formula  space group  functional  remark  formation energy from the elements [eV per atom]
RuCu3  P-6m2  optB88-vdW  doubtful: it includes the strain energy of another functional's geometry  0.19